Simulation summary

* W₂N (I4₁/amd), interstitial manganese atom: optB86b-vdW on r2SCAN geometries (remark: not checked against measurements; the host's order may not be its lowest) solution energy of Mn relative to bulk Mn 4.44 eV